an adlayer of CN on Ni(111), 0.85 nm² cell
functional: rev-vdW-DF2
Φ at 4.7 adsorbates per nm²: 5.84 eV
mean net charge per adsorbate from Bader analysis, coverage 4.7 per nm²: -0.77 e
Φ at 11.8 adsorbates per nm²: 8.85 eV
mean net charge per adsorbate from Bader analysis, coverage 11.8 per nm²: -0.39 e

adsorbed layer of F atoms on Ni/Si-terminated NiSi(111), A = 1.16 nm²
functional: rev-vdW-DF2
remark: the surface itself rearranges; at best metastable in rev-vdW-DF2; may be far too high, as forms that rebuild the surface were set aside
Φ at 14.7 adsorbates per nm²: 6.87 eV
mean net charge per adsorbate from Bader analysis, coverage 14.7 per nm²: -0.82 e

C-covered Mo3Si(110) surface with Si termination (atomic C adlayer), A = 1.35 nm²
functional: rev-vdW-DF2
remark: the surface itself rearranges
Φ at 11.1 adsorbates per nm²: 4.80 eV
mean net charge per adsorbate from Bader analysis, coverage 11.1 per nm²: -1.72 e
Φ at 12.6 adsorbates per nm²: 4.63 eV
mean net charge per adsorbate from Bader analysis, coverage 12.6 per nm²: -1.74 e

coherent epitaxial Fe film on Pd(100), 1 ML film
functional: r²SCAN+rVV10
remark: the slab's magnetism may be an artefact
work function Φ: 4.43 eV
shortest interfacial bond length to substrate Pd: 2.61 angstrom
average Bader charge of the first-layer atoms: 0.36 e
layer-resolved Hirshfeld spin moment per atom of the top layer, absolute value: 3.26 μ_B
surface-layer d-band centre with respect to the Fermi level: -1.48 eV

OH-covered Sc/Si-terminated ScSi(010) (c < a < b setting), A = 1.16 nm²
functional: rev-vdW-DF2
remark: the surface itself rearranges
Φ at 6.9 adsorbates per nm²: 3.42 eV
mean net charge per adsorbate from Bader analysis, coverage 6.9 per nm²: -0.72 e
Φ at 8.6 adsorbates per nm²: 3.42 eV
mean net charge per adsorbate from Bader analysis, coverage 8.6 per nm²: -0.71 e
Φ at 10.3 adsorbates per nm²: 3.49 eV
mean net charge per adsorbate from Bader analysis, coverage 10.3 per nm²: -0.71 e

CH2CHCHCH2 on Ru(0001), A = 1.02 nm²
functional: rev-vdW-DF2
remark: a forced packing, past saturation
Φ at 4.9 adsorbates per nm²: 3.86 eV
mean net charge per adsorbate from Bader analysis, coverage 4.9 per nm²: -0.41 e

(110) facet of CsCl-type RuSi, Ru/Si-terminated, with adsorbed CH, A = 0.97 nm²
functional: rev-vdW-DF2
Φ at 8.2 adsorbates per nm²: 4.24 eV
mean net charge per adsorbate from Bader analysis, coverage 8.2 per nm²: -1.22 e
Φ at 9.3 adsorbates per nm²: 4.10 eV
mean net charge per adsorbate from Bader analysis, coverage 9.3 per nm²: -1.17 e
Φ at 10.3 adsorbates per nm²: 4.12 eV
mean net charge per adsorbate from Bader analysis, coverage 10.3 per nm²: -1.21 e

one Pd atom on free-standing monolayer 1T-TiS2 with one S vacancy in the upper face, where it lands from above, in a periodic sheet of 47 atoms
functional: r²SCAN+rVV10
φ on the metal-atom side: 5.78 eV

coherent epitaxial Pt film on Au(111), 2 atomic layers
functional: r²SCAN+rVV10
work function Φ: 5.77 eV
shortest interfacial bond length to substrate Au: 2.82 angstrom
average Bader charge of the first-layer atoms: 0.02 e
layer-resolved Hirshfeld spin moment per atom of the top layer, absolute value: 0.39 μ_B
surface-layer d-band centre with respect to the Fermi level: -2.14 eV

Al3Sc (scandium trialuminide) (Pm-3m), free-standing [100] NW (diameter 0.65 nm), 8 atoms per unit cell, composition Al6Sc2
functional: RPBE on rescaled r²SCAN geometries
remark: this method missed its lab check on elements' work functions
work function: 3.63 eV

SiH on Pt(111), A = 1.29 nm²
functional: rev-vdW-DF2
remark: the surface itself rearranges; may be far too high, as forms that rebuild the surface were set aside
Φ at 7.8 adsorbates per nm²: 4.52 eV
mean net charge per adsorbate from Bader analysis, coverage 7.8 per nm²: 1.29 e

SiH adlayer on Si-terminated TaSi2(10-12), A = 1.53 nm²
functional: rev-vdW-DF2
remark: the surface itself rearranges
Φ at 7.9 adsorbates per nm²: 4.47 eV
mean net charge per adsorbate from Bader analysis, coverage 7.9 per nm²: -0.15 e
Φ at 11.8 adsorbates per nm²: 4.31 eV
mean net charge per adsorbate from Bader analysis, coverage 11.8 per nm²: -0.09 e